DFT results

hydroxylated monoclinic ZrO2(-111), with 4.5 bridging OH per nm², reaction O-H* + MoOF4 → O-MoOF3* + HF, 1.33 nm² cell / ωB97M-V//r2SCAN+rVV10 (remark: not checked against measurements; other bonds change too) / reaction energy (from the separated reactants to the separated products) -2.36 eV / desorption energy of the gaseous product 0.86 eV
hydrogen-passivated Si0.5Ge0.5(100)-2×1 surface with a single H bonded to every dimer atom, etch step (*Ge)(*GeH)(*Si)Si(OH) + H2O(g) → (*Ge)(*Si)Si(OH)2 + *GeH2 (H2O breaking the Si-Ge dimer bond), initial d(Si–O) = 1.66 Å, d(Si–Si) = 2.36 Å, d(Si–Ge) = 2.40 and 2.46 Å at the reacting Si, 2.46 Å bond cleaved, 1.22 nm² supercell / r2SCAN+rVV10 (remark: one random arrangement of the alloy; so low a frequency is only rough) / lower bound on the transition state's imaginary frequency 175 cm-1